DFT results

r2SCAN+rVV10 run on HfSSe(Se-Hf-S)/ZrS₂ in AbC CbA stacking, HfSSe on top and its atoms listed from the bottom, site order bottom to top, uppercase = anion, coherently strained layers (remark: not checked against measurements) finished: total energy relative to the AbC AcB stacking = 65.97 meV per unit cell, vertical distance between the nearest atomic planes of adjacent layers = 3.648 Å, electrostatic potential difference (vacuum above minus vacuum below) = 102.5 mV